Computed values

Si: the Si(001) surface with 2 Ge, 1 Si and 2 H added, structure 063aeb; PBEsol; energy change from the start -1.96 eV
HfO2: polar orthorhombic HfO2 with 1 N, 1 Zr and 1 H added, and 1 Hf and 1 O removed, structure 19762b; PBEsol; energy change from the start -0.34 eV